Calculated properties

HfO2:Mg (Pca2₁, 6.25% cation-site substitution, 3.12% of O sites vacant for charge balance) ((111) film at -2% biaxial strain, one quasi-random Hf30Mg2O62 cell, uniform polarization reversal with the polar and spacer layers swapping roles) was studied in r2SCAN+rVV10, where its anion switching displacement relative to the cations (mean) equals 0.511 Å and its path-averaged effective charge of an anion equals -1.96 e.
scandium incorporated at one Al lattice site 2.3 Å beneath the Al-terminated (001) surface of CuAl2 (θ) was studied in RPBE on rescaled rev-vdW-DF2 geometries (remark: the same calculation in rev-vdW-DF2 missed its lab check on pure metals), where its substitutional energy of Sc at the Al site (μ_Sc and μ_Al from the pure solids) equals -0.49 eV and its energy of segregation from the corresponding site 4.7 Å deep to this site (negative if favorable) equals 0.24 eV.
NH2NH on the (110) surface of molybdenum precovered with 12.5 CO species per nm² (1.12 nm² cell) was studied in r2SCAN+rVV10//rev-vdW-DF2 (remark: the same calculation in rev-vdW-DF2 missed its lab check on clean surfaces), where its formation energy relative to NH3(g) and H2(g) equals -0.17 eV and its adsorption energy difference from the bare surface (positive if weaker) equals 0.18 eV.
Within LAK on r2SCAN geometries, bulk BP (F-43m) in which Cd substitutes for 3.12% of the B (N_Cd = 1.3×10²¹ cm⁻³) (periodic array of neutral dopants, at the undoped r2SCAN lattice, no spin-orbit coupling) (remark: not checked against measurements; its carriers are neither clearly free nor bound; the valence band edge is ill-defined) is found to have a theoretical mean height above the valence band edge of the impurity band in the forbidden gap of 0.22 eV, a theoretical minimum energy E_min of the impurity-derived gap states (vs. VBM) of 0.02 eV, a theoretical upper edge of the in-gap impurity band relative to the VBM of 0.54 eV, a proportion of in-gap impurity band states occupied by electrons of 76 %, a Cd contribution to the impurity band in the band gap of 15 % and a contribution of the atoms neighboring Cd to the in-gap impurity band of 31 %.
Within HSE06, B_Si with additional H near the SiO2/Si(001) interface of model 3 (3.5 Å into the Si from interface 1) (remark: one site in one model; shallow levels aren't counted) is found to have a stable charge state at the Si VBM of 0.00 e and a stable charge state with the Fermi level at the conduction band minimum of Si of -1 e.
Within rev-vdW-DF2, an adatom of chlorine on the CoAl(110) surface terminated by a mixed aluminum–cobalt layer (1.5 Cl atoms/nm², most stable site) is found to have a height of the chlorine atom over the uppermost atoms of the pristine surface of 1.69 Å, a shortest d(Cl–Co) of 2.34 Å, a shortest d(Cl–Al) of 2.40 Å and a Bader effective charge of Cl of -0.65 e.
the reaction Rh(EtCp)(CO)2* → Rh(EtCp)(CO)* + CO* on Rh(111) precovered with 7.6 CO per nm² (1.57 nm² cell) was studied in r2SCAN+rVV10//rev-vdW-DF2 (remark: the same calculation in rev-vdW-DF2 missed its lab check on clean surfaces' barriers; any barrier to entering the layer is left out; the slab's lower magnetic state isn't used), where its E_TS − E(gas-phase reactant) equals -3.52 eV.
the aqueous cleavage of the Si-O bond of Si(OH)3-OSi(OH)3 (a cluster model of SiO2) by H3PO4 (2 further explicit waters, etchant at 1 mol/L, associative path) was studied in ωB97M-V/C-PCM//B3LYP-D4 (remark: this method missed its lab check), where its ΔG(separated reactants → reactant complex) at 25 °C equals -3.8 kJ/mol, its ΔG of TS1 for Si-O bond formation at 25 °C with respect to the separate reactants equals 27.8 kJ/mol, its free-energy difference at 25 °C (first intermediate, an adduct, minus separated reactants) equals 27.7 kJ/mol, its ΔG‡(TS2, H transfer) measured from the separated reactants at 25 °C equals 62.4 kJ/mol, its ΔG of the second intermediate vs. separated reactants (adduct, 25 °C) equals 46.6 kJ/mol and its ΔG(TS3, Si–O cleavage) vs. separated reactants at 25 °C equals 63.7 kJ/mol.
Within ωB97X-D3(BJ), gaseous RhH(EtCp)(SH) is found to have an electric dipole moment of 4.21 D.
Within r2SCAN+rVV10, NbOI2-structured monolayer TaOCl2 (relaxed from a polar start) (remark: not checked against measurements; it has no polar well) is found to have a VBM at S relative to the vacuum level above of -5.968 eV and an Y-point conduction-band minimum (CBM) measured from the upper-surface vacuum level of -4.778 eV.
Within r2SCAN+rVV10, the ligand transfer F* + GaCl3 → Cl* + GaFCl2, which hands Cl to a top La atom (originally bonded to 9 F) on (0001) surface of LaF3 (1.33 nm² cell) is found to have a transition-state Bader charge of the reacting La atom of 2.35 e, a transition-state Bader charge of the reacting F atom of -0.79 e, a transition-state Bader charge of the reacting Ga atom of 1.83 e and a transition-state Bader charge of the reacting Cl atom of -0.73 e.
N_O–Al_Mg in rocksalt MgO (charge +1, spin 1/2, about C2v symmetry, nucleus: O with 6 Mg at 2.10 to 2.14 Å, 2.93 Å from the atom with the most spin, mean of 2 alike) was studied in PBEsol on HSE06 geometries, where its a_iso(¹⁷O) equals -7.51 MHz, its anisotropic part b of the ¹⁷O hyperfine interaction (A∥ = a_iso + 2b) equals -10.3 MHz, its oxygen-17 quadrupole coupling constant (QCC) equals -1.11 MHz and its spin-up minus spin-down electron count in the atom's Voronoi cell equals 0.064 electrons.